Computed values

Crystal & Symmetry & Functional & Result \\
\hline
β-TaON & P21/c & DFT (r2SCAN) & band gap's slope at 300 K (by vibrations at a fixed lattice) -0.24 meV/K; band gap's zero point shift (by vibrations at a fixed lattice) -239 meV; band gap's shift at 300 K (by vibrations at a fixed lattice) -274 meV \\
hexagonal CuY$_3$GeS$_7$ & P6$_3$, No. 173 & DFT (r2SCAN) & band gap's slope at 300 K (by vibrations at a fixed lattice) -0.73 meV/K; band gap's zero point shift (by vibrations at a fixed lattice) -177 meV; band gap's shift at 300 K (by vibrations at a fixed lattice) -313 meV \\
tetragonal BeGeAs$_2$ & I$\bar{4}$2d, No. 122 & DFT (r2SCAN) & band gap's slope at 300 K (by thermal expansion) 0.02 meV/K; band gap's zero point shift (by thermal expansion) 9 meV; band gap's shift at 300 K (by thermal expansion) 13 meV \\
monoclinic SiCl$_3$ & C2/m, No. 12 & DFT (r2SCAN) & band gap's slope at 300 K (by vibrations at a fixed lattice) -1.16 meV/K; band gap's zero point shift (by vibrations at a fixed lattice) -417 meV; band gap's shift at 300 K (by vibrations at a fixed lattice) -637 meV \\
karrooite (Ti$_2$MgO$_5$) & - & DFT (r2SCAN) & band gap's slope at 300 K (by thermal expansion) -0.03 meV/K; band gap's zero point shift (by thermal expansion) -16 meV; band gap's shift at 300 K (by thermal expansion) -19 meV \\
tetragonal ordered Ga$_{0.5}$Al$_{0.5}$Sb & I$\bar{4}$2d, No. 122 & DFT (r2SCAN) & band gap's slope at 300 K (by thermal expansion) -0.01 meV/K; band gap's zero point shift (by thermal expansion) -8 meV; band gap's shift at 300 K (by thermal expansion) -6 meV \\
zinc-blende GaP & F$\bar{4}$3m, No. 216 & DFT (r2SCAN) & band gap's slope at 300 K (by thermal expansion) 0.02 meV/K; band gap's zero point shift (by thermal expansion) 8 meV; band gap's shift at 300 K (by thermal expansion) 11 meV \\
monoclinic In$_2$Li$_2$SiS$_6$ & Cc, No. 9 & DFT (r2SCAN) & band gap's slope at 300 K (by thermal expansion) 0.02 meV/K; band gap's zero point shift (by thermal expansion) 2 meV; band gap's shift at 300 K (by thermal expansion) 9 meV \\